Computed values

Crystal & Symmetry & System & experiment & Functional & Remark & Calculated E_g [eV] \\
\hline
tetragonal MgHg₂BeTe₄ & P4̄m2, #115 & - & - & WC & - & 0.7 \\
monoclinic HfO₂ & P2₁/c, #14 & uniaxially strained by +3% along [001], zero transverse strain & unstrained HfO2 (monoclinic, P21/c): band gap 6.0 eV (approximate) & evGW0@PBEsol & - & 6.0 \\
orthorhombic Ca₂CuBi & Immm, #71 & - & - & r²SCAN+D4 & - & 0.0 \\
tetragonal MgCdGe₂As₄ & I4̄, #82 & under uniaxial strain of +2% in the [100] direction & - & PBE0 & - & 1.6 \\
tetragonal CeOBr & P4/nmm, #129 & - & - & PBEsol+SOC & - & 0.0 \\
monoclinic BaMg₃SnN₄ & Cm, #8 & - & - & r2SCAN & - & 1.7 \\
orthorhombic Ba₂Cu₃S₅ & Cmmm, #65 & +3% biaxial strain in (001), no Poisson relaxation & - & PBEsol & - & 0.0 \\
tetragonal ZrGeO₄ & I4₁/a, #88 & under an applied pressure of 10 GPa & - & HSE06@PBE & - & 6.2 \\
tetragonal HfNb₂Mo₅ & I4/mmm, #139 & - & - & HSE06 & - & 0.0 \\
orthorhombic MoTaW₄ & Cmmm, #65 & - & - & r2SCAN & - & 0.0 \\
orthorhombic Pd₈CuAu & Cmmm, #65 & - & - & MS2 & - & 0.0 \\
C40 CrSi₂ & - & under uniaxial strain of +1.5% in the [112̄0] direction & unstrained CrSi2 (P6222): band gap 0.3 eV (300 K) & HSE06 & - & 1.4 \\
rhombohedral Rb₃YCl₆ & R3̄, #148 & using the Rb₃YBr₆ cell parameters & - & HSE03 & - & 5.8 \\
InAlN2 & P3m1 & at 2 GPa & Al0.5In0.5N (alloy, wurtzite, P63mc): optical gap 2.56 eV (film, sputtered on sapphire, degenerate n-type 10^20-10^21 cm-3, Burstein-Moss shifted) & GLLB-SC & - & 2.1 \\
monoclinic Sn₂Te₅ & C2/m, #12 & - & - & GW (G0W0@r²SCAN) & - & 0.8 \\
tetragonal Ir₂RhCu & I4̄m2, #119 & using the Ir₂RhPt cell parameters & - & HSEsol & - & 0.0 \\
tetragonal Al₂TeSe₄ & I4/m, #87 & under biaxial strain of +1% in the (001) plane & - & LDA & - & 1.4 \\
hexagonal In₂Bi & P6₃/mmc, #194 & - & - & LDA & - & 0.0 \\
rhombohedral Mg₅S₃SeTe & R3m, #160 & - & - & HSE06 & - & 2.2 \\
orthorhombic W₂VC₂Si & Amm2, #38 & - & - & HSE06 & - & 0.0 \\
Cu2CrS4 & P-42m & +2% biaxial strain in the (001) plane & - & rVV10 & - & 0.2 \\
orthorhombic K₂PtS₂ & Cmc2₁, #36 & - & - & PBEsol & - & 1.2 \\
cubic Rb₂CaZnF₆ & Fm3̄m, #225 & using the Rb₂CaCdF₆ cell parameters & - & r²SCAN+D3(BJ) & - & 6.1 \\
Pb2Sn2Se2TeS & Cm & - & - & r2SCAN & - & 0.5 \\
triclinic MgZnSi₂Sb₃P & P1, #1 & - & - & PBEsol & - & 0.6 \\
trigonal Mg₂Zn₆S₅Se₃ & P3m1, #156 & using the Cd₂Zn₆S₅Se₃ cell parameters & - & optB88-vdW & - & 1.7 \\
cubic MgRhAgGa & F4̄3m, #216 & - & - & LDA & - & 0.0 \\
orthorhombic V₃Cr₄W₅ & Imm2, #44 & - & - & r2SCAN & - & 0.0 \\
monoclinic Sn₃Ge₃SiC & Pm, #6 & - & - & HSE06 & doubtful: this method may have relaxed the cell to another structure than the given one & 0.0 \\
tetragonal Ba₂SrRuS₆ & I4/m, #87 & - & - & PBEsol & - & 0.0 \\
monoclinic SrNbSbO₆ & Cm, #8 & - & - & DD-r²SCANH & - & 5.9 \\
orthorhombic SrPbSb₂O₄Cl₂ & Amm2, #38 & - & - & HSE06 & - & 3.7 \\